Calculated properties

Q: What does PET-OMat-S (machine-learned potential) give for monoclinic Pb6C5Ge (Cm, monoclinic)?
A: The formation energy is 1.30 eV per atom.

Q: What does rev-vdW-DF2 give for orthorhombic Tl2ClI (Amm2, orthorhombic)?
A: The formation energy is -0.95 eV per atom.

Task: estimate the DFT-PBE result for tetragonal Os2HfMgC4 (P4mm, tetragonal).
Answer: formation energy 0.36 eV per atom

Q: What does DFT (LDA) give for tetragonal GeScSbSe4 (I-4m2, tetragonal) (remark: doubtful: it includes the strain energy of another functional's geometry)?
A: The formation energy is -0.66 eV per atom.

Q: What does DFT-r2SCAN give for orthorhombic Zr3SiO8 (Cmmm, orthorhombic) (remark: doubtful: it includes the strain energy of another functional's geometry)?
A: The formation energy is -3.42 eV per atom.

Task: estimate the DFT-r2SCAN result for orthorhombic Sn2Si3CGe4 (Imm2, orthorhombic).
Answer: formation energy 0.29 eV per atom

Task: estimate the DFT-PBEsol result for hexagonal FeTe (P63/mmc) (started as Pnma).
Answer: formation energy -0.02 eV per atom

Task: estimate the DFT-r2SCAN result for orthorhombic TaTiGe2Si2 (F222, orthorhombic).
Answer: formation energy -0.37 eV per atom